Computed values

[DFT-r2SCAN] Ge₂LaPtRh (space group P4/nmm), (100) slab, 6.4 Å film: vacuum work function = 4.0 eV
[DFT-r2SCAN] NiO₆PtSr₂ (space group R3̄), (112̄0) slab, 8.3 Å film: vacuum work function = 5.8 eV
[v2-sregTM] Ni₃Pt₄Ta₂, (001) slab, about 8 Å thick (on the ordered crystal's own axes), with Ru for the outermost Ni: vacuum work function = 4.5 eV
[HISS] AgInSrZn₂ (space group Imm2), (100) slab, 8.7 Å film: vacuum work function = 3.4 eV